Calculated properties

formula, space group, case, method, remark, result, experiment
trigonal Co2Si2Ge, "P-3m1, trigonal", in the Co2Ga2Ge lattice, r²SCAN, -, theoretical band gap 0.00 eV, -
cubic potassium tantalum oxide, -, "+2.4% shear, axes [001] and [110]", GGA-PBEsol, without LO-TO splitting, top optical phonon 539 cm⁻¹, "unstrained KTaO3 (cubic perovskite, Pm-3m): highest zone-centre phonon 838 cm⁻¹ (232 K, infrared reflectance)"
trigonal Sn2ZnSSe2, "P3m1, trigonal", -, LDA, doubtful: it includes the strain energy of another functional's geometry, energy of formation -0.35 eV per atom, -
orthorhombic BaCa2ZnO4, "Cmmm, orthorhombic", -, PBEsol+U, doubtful: the cell and its end members may not have kept one structure, energy of mixing from Ca3ZnO4 and Ba3ZnO4 in the Cmmm structure 34.48 meV/atom, -
B2 CoGa, Pm-3m, -, GGA-PBEsol, without LO-TO splitting, top optical phonon 244 cm⁻¹, -
tetragonal Fr5CuO2Po, "P4/mmm, tetragonal", -, r²SCAN, -, lattice constant a 6.147 Å; lattice constant c 9.733 Å; density 6.409 g/cm³; mean distance to the nearest neighbour 2.770 Å, -
tetragonal TiNbAu, "P4/nmm, tetragonal", at p = 8 GPa, HSE06, -, volume 16.4 Å³ per atom, -
cubic TaMn4Ru, "F-43m, cubic", -2% equibiaxial strain in (111), MACE-MPA-0 (machine-learned potential), -, "energy relative to the unstrained cell 10.78 meV/atom; mean in-plane stress, positive in tension -7.289 GPa", -